With HSE12s, we obtain for Ga6Al2AsSb7 (space group P3m1) a calculated highest occupied to lowest unoccupied eigenvalue gap of 0.000 eV. With AM05, we obtain for Bi substituting for Se (site 1 of 2) in Cu3PSSe3 (space group Cm) (1 in 12) a calculated highest occupied to lowest unoccupied eigenvalue gap of 0.000 eV. With r2SCAN, we obtain for Si substituting for Ga (next to 4 N) in Ga3N2As (space group P63mc) (1 in 24) a calculated highest occupied to lowest unoccupied eigenvalue gap of 0.000 eV. With r2SCAN+D3(BJ), we obtain for a neutral Sᵢ center in SSb₂Te₂ (space group Cm) (30-atom supercell) a calculated highest occupied to lowest unoccupied eigenvalue gap of 0.105 eV. With PBEsol, we obtain for a Ge_As center in AsNbO₄ (space group P2₁) (1 out of 4) a calculated highest occupied to lowest unoccupied eigenvalue gap of 0.742 eV. Calculations on CuMoO4-III (space group P-1) with optPBE-vdW (remark: not the ground state) yield a calculated highest occupied to lowest unoccupied eigenvalue gap of 0.000 eV. With HSE06, we obtain for a Sb_Te center in Hg₂SeTe (space group I4̄2d) (1 out of 8) a calculated highest occupied to lowest unoccupied eigenvalue gap of 0.000 eV. With HSE06, we obtain for a P_C center in RbCN₄HO (space group P1̄) (1 out of 6) a calculated highest occupied to lowest unoccupied eigenvalue gap of 2.201 eV, a net magnetic moment of the simulation cell (spin only) of 1 μ_B and a maximum atom-resolved spin moment of 0.138 μ_B. With r2SCAN, we obtain for an Al_Tl center in Pd₂Se₃Tl (space group P3̄m1) (with 16.7% aluminum) a calculated highest occupied to lowest unoccupied eigenvalue gap of 0.000 eV. With PBEsol, we obtain for an Ag_Mg center in magnesium dicarbide (space group P4₂/mnm) (1 out of 16) a calculated highest occupied to lowest unoccupied eigenvalue gap of 0.206 eV. Calculations on a Ni_Co center in C₂CoLa (space group Cc) (1 out of 8) with LDA yield a calculated highest occupied to lowest unoccupied eigenvalue gap of 0.000 eV. With GFN1-xTB (tight binding), we obtain for Pt₅S₄Se₆ (space group P3̄m1) a calculated highest occupied to lowest unoccupied eigenvalue gap of 0.000 eV. With LDA, we obtain for a N_S center in CaPd₃S₄ (space group Pm3̄n) (1 out of 16) (remark: doubtful: the moment doesn't fit the electron count, so bands are partly filled on this k-mesh) a calculated highest occupied to lowest unoccupied eigenvalue gap of 0.000 eV. Calculations on a Te_Sb center (site 3 of 3) in AlIn₄Sb₅ (space group I4̄m2) (with 20% tellurium) with r2SCAN yield a calculated highest occupied to lowest unoccupied eigenvalue gap of 0.000 eV. Calculations on a neutral V_As center (site 2 of 3) in As₅Ga₂In₄Sb (space group P2) (24-atom supercell) with r2SCAN yield a calculated highest occupied to lowest unoccupied eigenvalue gap of 0.000 eV. With HSE06, we obtain for an Ag_Cu center in stannite copper cadmium tin sulphide (1 out of 8) a calculated highest occupied to lowest unoccupied eigenvalue gap of 1.123 eV. With HSE12s, we obtain for a neutral V_P center (site 5 of 7) in Al₃In₄P₇ (space group R3m) (42-atom supercell) a calculated highest occupied to lowest unoccupied eigenvalue gap of 0.000 eV. With BEEF-vdW, we obtain for a Na_Cu center (site 2 of 2) in copper zinc tin sulphide (space group I4̄) (1 out of 8) a calculated highest occupied to lowest unoccupied eigenvalue gap of 0.371 eV. With BEEF-vdW, we obtain for Hg₃Se₄Sn (space group I4̄2m) a calculated highest occupied to lowest unoccupied eigenvalue gap of 0.196 eV. With PBEsol, we obtain for a Ni_Ti center in Ba₃HfO₉Ti₂ (space group P3̄m1) (1 out of 4) a calculated highest occupied to lowest unoccupied eigenvalue gap of 1.129 eV. With HISS, we obtain for a neutral Sn_Sb center in As₃Cd₂SbSn₂ (space group C2) (32-atom supercell) (remark: doubtful: the moment doesn't fit the electron count, so bands are partly filled on this k-mesh) a calculated highest occupied to lowest unoccupied eigenvalue gap of 0.000 eV, a net magnetic moment of the simulation cell (spin only) of 0.509 μ_B and a maximum atom-resolved spin moment of 0.158 μ_B. Calculations on a neutral V_P center (next to 1 Nb and 5 Ta) in NbP₂Ta (space group Pc) (32-atom supercell) with PBEsol yield a calculated highest occupied to lowest unoccupied eigenvalue gap of 0.000 eV. With PBEsol+D3, we obtain for a neutral V_Ga center (site 4 of 6) in AlGa₆Sb₇ (space group P1) (28-atom supercell) a calculated highest occupied to lowest unoccupied eigenvalue gap of 0.000 eV. With PBEsol, we obtain for Pb₅S₂Se₃ (space group C2/m) a calculated highest occupied to lowest unoccupied eigenvalue gap of 0.164 eV and a calculated largest eigenvalue gap in the neighborhood of the Fermi level of 0.384 eV.